Simulation summary

Within r²SCAN, Ag on the Ru site (site 2 of 3) in Ru₅Ni₃ in P6̄m2 (20% Ag doping) is found to have an electronic density of states near the Fermi level (within about 0.4 eV) of 1.195 states/eV per atom.
the Mg₂PdAu₈(110) surface in C2/m (slab thickness = 11.6 Å) was studied in SevenNet-l3i5 (machine-learned potential), where its surface energy γ equals 0.9 J m⁻².
Ti₅Ge in Cmmm was studied in r2SCAN+SOC, where its mean atomic volume equals 16 Å³/atom.
Within r²SCAN, the (110) surface of Sr2AuBi in Fm-3m (8.3 Å film) is found to have a computed minimum direct energy gap of 0.272 eV.